First-principles data

At the r2SCAN+rVV10 level, BiIn₂Zn in #123 shows a K0 of 50 GPa.
According to r2SCAN, SrInSn2 in P4/mmm has a K0 of 40 GPa.
According to r2SCAN, CaTiPt2 in P4/mmm has a K0 of 116 GPa.
At the r2SCAN+rVV10 level, Bi₂GeS₄ in #62 shows a K0 of 26 GPa.